DFT results

compound; symmetry; system; experiment; functional; result
Sb2SeTe2; -; 2D slab, strained -1.5% along both in-plane axes; -; DFT (PBEsol); lowest zone-center optical phonon frequency (negative if imaginary) 51.36 cm^-1
Mn2TiMoO7; Cm; -; -; MACE-MPA-0 (machine-learned potential); lowest zone-center optical phonon frequency (negative if imaginary) 88.39 cm^-1
ordered Mg0.5Zn0.5O; P4/mmm; (001) plane strained biaxially by -3%; -; LDA+U; lowest zone-center optical phonon frequency (negative if imaginary) 191.6 cm^-1
Mg2PBr; P3m1; -; -; DFT (PBE); "lowest zone-center optical phonon frequency (negative if imaginary) 66.51 cm^-1; average ε∞ 5.807; n_avg (long-wavelength limit, mean over directions) 2.410"
Al4AsSb3; R3m; +1% biaxial strain in the (0001) plane; -; DFT (PBEsol); lowest zone-center optical phonon frequency (negative if imaginary) 42.25 cm^-1
In5GaP6; P31m; -; -; PET-OMat-S (machine-learned potential); lowest zone-center optical phonon frequency (negative if imaginary) 55.26 cm^-1
KLiTaNbO6; C2; -; -; MACE-MPA-0 (machine-learned potential); lowest zone-center optical phonon frequency (negative if imaginary) 45.47 cm^-1
lead(II) iodide (PbI2); -; 2D slab; -; DFT (PBEsol); lowest zone-center optical phonon frequency (negative if imaginary) 62.83 cm^-1
Cs2PdF6; Fm-3m; on the lattice of Rb2PdF6; -; DFT (r2SCAN); lowest zone-center optical phonon frequency (negative if imaginary) 80.46 cm^-1
YRu2Si2; I4/mmm; -; -; SevenNet-0 (machine-learned potential); lowest zone-center optical phonon frequency (negative if imaginary) 99.56 cm^-1
Mg4PdO6; R-3c; -; -; MACE-MPA-0 (machine-learned potential); lowest zone-center optical phonon frequency (negative if imaginary) -95.88 cm^-1
Cs2K3CuO2Te; P-4m2; -; -; DFT (PBEsol); lowest zone-center optical phonon frequency (negative if imaginary) 23.07 cm^-1
GaC; P6_3/mmc; -; -; rev-vdW-DF2; lowest zone-center optical phonon frequency (negative if imaginary) -144.9 cm^-1
ordered Si0.5Ge0.25Sn0.25; P-4m2; -; -; PET-OMat-S (machine-learned potential); lowest zone-center optical phonon frequency (negative if imaginary) 78.86 cm^-1
4H-zinc sulphide; P6_3mc; -; -; Stillinger-Weber (force field); lowest zone-center optical phonon frequency (negative if imaginary) 56.65 cm^-1
Cd3BeS3Se; R3m; -; -; PET-OMAD-S (machine-learned potential); lowest zone-center optical phonon frequency (negative if imaginary) 52.82 cm^-1
gallium(II) sulfide (GaS); -; 2D slab, strained +2.4% along both in-plane axes; -; DFT (LDA); lowest zone-center optical phonon frequency (negative if imaginary) 67.97 cm^-1
wurtzite zinc selenide; -; -; -; DFT (LDA); lowest zone-center optical phonon frequency (negative if imaginary) 52.79 cm^-1
CaCN2; R-3m; +1% biaxial strain in the (0001) plane, other dimensions held; -; DFT (PBEsol); "lowest zone-center optical phonon frequency (negative if imaginary) 241.9 cm^-1; average ε∞ 3.413; n_avg (long-wavelength limit, mean over directions) 1.847"
Ge5Si; Imm2; -; -; DFT (LDA); lowest zone-center optical phonon frequency (negative if imaginary) 82.32 cm^-1
Au3La; Fm-3m; -; -; vdW-DF-cx; lowest zone-center optical phonon frequency (negative if imaginary) 82.87 cm^-1
Zn2Si2C3; R3m; -; -; SevenNet-l3i5 (machine-learned potential); lowest zone-center optical phonon frequency (negative if imaginary) 64.15 cm^-1
rock-salt TiN; Fm-3m; +1.5% uniaxial strain along [110], other dimensions held; -; PET-OMAD-S (machine-learned potential); lowest zone-center optical phonon frequency (negative if imaginary) 514.3 cm^-1
2H-silicon carbide; P6_3mc; (0001) plane strained biaxially by -1.5%; -; DFT (r2SCAN); lowest zone-center optical phonon frequency (negative if imaginary) 270.3 cm^-1
RuNiAl2; P4/mmm; +0.8% uniaxial deformation along [001]; -; PET-OMat-S (machine-learned potential); lowest zone-center optical phonon frequency (negative if imaginary) 160.2 cm^-1
ordered AlAs0.5Sb0.5; R3m; [0001]–[1-100] shear strain: +2.4%; -; PBEsol+D3(BJ); lowest zone-center optical phonon frequency (negative if imaginary) 54.13 cm^-1
FeSi-type cobalt monogermanide; -; -; -; DFT (PBE); lowest zone-center optical phonon frequency (negative if imaginary) 134.8 cm^-1
tetragonal PTO; -; (110) plane strained biaxially by +1%; "unstrained PbTiO3 (P4mm): electronic permittivity 6.25; unstrained PbTiO3 (tetragonal, P4mm): refractive index 2.75 (at 589 nm)"; DFT (PBEsol); "lowest zone-center optical phonon frequency (negative if imaginary) 87.18 cm^-1; average ε∞ 7.067; n_avg (long-wavelength limit, mean over directions) 2.658"
zinc metastannate (ZnSnO3); P2/c; (001) plane strained biaxially by -2%; -; DFT (PBE); lowest zone-center optical phonon frequency (negative if imaginary) 52.06 cm^-1
2H-tungsten diselenide; P6_3/mmc; pressurized to 1.5 GPa; -; PBE+D3(BJ); "lowest zone-center optical phonon frequency (negative if imaginary) 30.57 cm^-1; average ε∞ 13.50"
MoSi2-type OsAl2; -; (001) plane strained biaxially by +0.8%; -; DFT (PBE); lowest zone-center optical phonon frequency (negative if imaginary) 234.3 cm^-1
LaSi2TaO8; I-4m2; -; -; DFT (r2SCAN); lowest zone-center optical phonon frequency (negative if imaginary) 95.85 cm^-1